Calculated properties

monoclinic InGaO3 [C2/m] was studied in PBEsol, where its calculated Eg equals 1.60 eV. When it is measured, the band gap is 3.3 eV (β-Ga2O3 type, approximate).
A 2D slab of BiAs3Se2Te4 was studied in HSE06, where its CBM depth below vacuum equals 4.37 eV.
MoO2 (molybdenum(IV) oxide) [Fm-3m] was studied in PBEsol (remark: doubtful: it includes the strain energy of another functional's geometry), where its heat of formation equals -1.73 eV atom⁻¹. As measured, MoO2 (P21/c) has a formation enthalpy of -588.9 kJ/mol (298 K).
γ-titanium monohydride [P42/mmc] was studied in LDA (VWN), where its density of states within about 0.2 eV of the Fermi energy equals 0.617 states/eV per atom and its mean carrier speed at the Fermi energy equals 2.409 10⁵ m/s.
LiC [Immm] (+3% biaxial strain in the (010) plane) was studied in GW (G0W0 from PBE), where its calculated Eg equals 5.42 eV.
Sr2RuSnO6 [I4/m] (uniaxial strain ε = -0.8% along [001]) was studied in PBE, where its density of states within about 0.2 eV of the Fermi energy equals 0.388 states/eV per atom, its spin polarization P close to the Fermi level equals -99.71 %, its maximum local spin moment equals 1.413 μ_B, its strain energy per atom equals 0.429 meV per atom and its uniaxial normal stress (compression negative) equals -1.758 GPa.
Within MACE-MPA-0 (machine-learned potential), Cu3Au-type TiZn3 is found to have a longitudinal wave speed cL in a polycrystal of 5.485 km/s, a polycrystalline shear wave velocity of 3.060 km/s and a Debye temperature (elastic) of 409.7 K.
V2CO [R-3m] (+2% biaxial strain in the (0001) plane) was studied in WC, where its Fermi-level density of states equals 0.556 states/eV per atom and its mean carrier speed at the Fermi energy equals 3.794 10⁵ m/s.
Within r2SCAN, Si3GeN4SeO [P1] (P1 order with 38% unlike pairs) (remark: doubtful: it includes the strain energy of another functional's geometry) is found to have an energy per atom referenced to the P1-ordered phase with 46% unlike pairs of 5.420 meV per atom.
ordered Ba0.5Sr0.5TiO3 [P4/mmm] was studied in PBE, where its effective mass of electrons equals 0.58 m₀.
Within rigid-ion Morse (force field), CaZnO2 [R3m] is found to have a cell volume per atom of 14.9 A^3/atom.
Within r2SCAN+D4, matlockite-type BaFCl [P4/nmm] (under 1.5 GPa) is found to have an effective mass of electrons of 0.54 m₀.